First-principles data

Crystal, Symmetry, Case, Theory, Remark, Quadrupole coupling eQVzz/h of ¹⁴N [MHz], Net spin on the atom (in its Voronoi cell) [electrons]
wurtzite AlN, -, "complex formed by germanium on the aluminum site and oxygen on the nitrogen site, charge -1, spin 1/2, about C1 symmetry, nucleus: N with 4 Al at 1.88 to 1.90 Å, 3.47 Å from the atom with the most spin", r2SCAN on HSE06 geometries, this charge is never the stable one, 0.16, 0.040
wurtzite GaN, P63mc, "K on Ga's site, charge -1, spin 1/2, about Cs symmetry, nucleus: N with 3 Ga at 1.94 to 1.96 Å and 1 K at 2.33 Å, with the most spin", r2SCAN on HSE06 geometries, -, 3.35, 0.773